| Crystal | Symmetry | System | Method | Remark | Result | lab value |
|---|---|---|---|---|---|---|
| TaVO5 | P2/m | - | GGA-PBE | doubtful | mean electron effective mass 1.52 m_e | - |
| double perovskite La2CrFeO6 | R-3 | +3% strain applied along the [1-100] axis | HSE | - | net magnetic moment 0.20 μB/atom | - |
| Sr6SiGeO2 | Pmma | biaxially strained by +2.4% in the (001) plane | SevenNet-0 (machine-learned potential) | - | volume 27.0 Å³/atom | - |
| PbSnSSe | Pmm2 | - | SevenNet-l3i5 (machine-learned potential) | - | formation energy -0.48 eV/atom | - |
| rutile (TiO2) | - | - | GGA-PBE | - | formation energy -3.00 eV/atom | formation enthalpy -945 kJ/mol (rutile, 298.15 K) |
| ordered In0.5Al0.5Sb | P3m1 | - | GGA-PBEsol | - | hole mass (harmonic mean over directions) 0.083 m_e | - |
| Cd5PbS6 | Cm | - | r²SCAN | - | volume 26.9 Å³/atom | - |
| Li3VO4 | Pnma | +3% axial strain along [001] at fixed cross-section | PET-OMAD-S+D3(BJ) (machine-learned potential) | - | energy relative to the unstrained cell 2.165 meV/atom; uniaxial stress, positive in tension 2.247 GPa | - |
| InGaPAs | Pmm2 | biaxially strained by +1.5% in the (001) plane | GGA-PBE | without LO-TO splitting | highest zone-center phonon frequency 299 cm-1 | - |
| Ga2SeS | - | sheet, -1% biaxial strain in its plane | RPBE | doubtful | electron affinity 3.83 eV | - |
| ScInN2 | Cm | - | SevenNet-0 (machine-learned potential) | - | formation energy -0.83 eV/atom | - |
| PtPdSe4 | P2_1/c | +2% strain applied along the [010] axis | rev-vdW-DF2 | - | longest distance from Se to its first shell of neighbours 2.476 Å | - |